Computed values

When rhombohedral V₆AlN₇ [R-3m, No. 166] is calculated with r²SCAN, the net magnetic moment is 0.00 μB/atom. We ran r²SCAN on the (103) surface of Mo3Mn [P4/mmm] and found that its surface energy is 2.75 J/m2. We ran r²SCAN on Y2Si [I4/mmm] and found that its formation energy is -0.61 eV/atom. We ran r²SCAN on CoBe3 [Fm-3m] and found that its density is 4.35 g/cm³, its energy above competing phases is 86 meV/atom, its cohesive energy is 4.17 eV/atom and its states at Fermi level is 0.41 per eV per atom. When monoclinic ScAs₃S₆ [P2₁/c, No. 14] is calculated with r²SCAN+rVV10, the calculated least direct gap is 2.00 eV. We ran r²SCAN+rVV10 on trigonal Ru₃BiO₉ [P3c1, No. 158] and found that its formation energy is -1.02 eV/atom. When rhombohedral Zr₂CuN₃ [R-3m, No. 166] is calculated with r²SCAN, the calculated band gap is 1.66 eV. When trigonal V₂In₄Fe₈CaO₂₄ [P-3m1, No. 164] is calculated with r²SCAN+U, the density is 5.03 g/cm³ and the energy above competing phases is 40 meV/atom. When orthorhombic Th₂MnN₃ [Immm, No. 71] is calculated with GGA-PBEsol, the density is 11.16 g/cm³, the energy above competing phases is -51 meV/atom and the states at Fermi level is 0.21 per eV per atom. Experiment gives it a density of 10.796 g/cm³ (from lattice constants). We ran r²SCAN on monoclinic NiLiB [P2₁/c, No. 14] and found that its net magnetic moment is 0.00 μB/atom. When hexagonal PtMn₃ [P6₃/mmc, No. 194] (u: 4.2, j: 0.55, double counting: fixed, bands: r2scan, kelvin: 600) is calculated with r²SCAN+DMFT at 600 K with U = 4.2 eV, J = 0.55 eV and a fixed double counting, the magnetic ions' share of the states at the poorer edge of the gap by DMFT, taken as 0 if there is no gap or a wide band sets it is 0.00 %. When orthorhombic MoLa₃S₆ [Pmc2₁, No. 26] is calculated with r²SCAN+rVV10, the formation energy is -2.08 eV/atom. We ran r²SCAN on TiTa3C [Amm2] and found that its formation energy is -0.30 eV/atom. When trigonal Hf₄La₃N₃ [P3, No. 143] is calculated with r²SCAN, the volume is 20.3 Å³/atom. We ran r²SCAN on hexagonal Mn₃CaGe [P6/mmm, No. 191] and found that its largest atomic moment is 3.45 μB, its magnetisation is 0.00 T, its size of the spin polarisation at Fermi level is 0.00 % and its lead of parallel spins over the best other order is -441 meV per magnetic atom. We ran r²SCAN+rVV10 on trigonal SnS₃ [P3₁21, No. 152] and found that its calculated band gap is 2.10 eV. We ran HSE on rhombohedral Mo₂BO₃F₃ [R32, No. 155] and found that its calculated least direct gap is 3.84 eV and its calculated band gap with spin-orbit coupling is 3.70 eV. We ran r²SCAN+rVV10 on rhombohedral SiB₂CS₂ [R-3m, No. 166] and found that its density is 2.73 g/cm³, its energy above competing phases is 55 meV/atom and its cohesive energy is 5.61 eV/atom. When LaMgNiN3 [Pmmn] is calculated with r²SCAN, the volume is 13.6 Å³/atom. When monoclinic TiHfSbSe₆ [P2/m, No. 10] is calculated with r²SCAN+rVV10, the density is 6.06 g/cm³, the energy above competing phases is 29 meV/atom, the cohesive energy is 4.41 eV/atom and the states at Fermi level is 0.29 per eV per atom. When rhombohedral Ba₂As [R-3m, No. 166] is calculated with r²SCAN (remark: the magnetic order is undecided), the net magnetic moment is 0.29 μB/atom. When monoclinic GaMn [P2₁, No. 4] is calculated with r²SCAN, the density is 6.95 g/cm³, the cohesive energy is 3.17 eV/atom and the states at Fermi level is 0.545 per eV per atom. We ran r²SCAN on trigonal SnPdGe [P3m1, No. 156] and found that its volume is 21.7 Å³/atom. We ran HSE on spinel Co₃S₄ and found that its calculated band gap is 1.58 eV.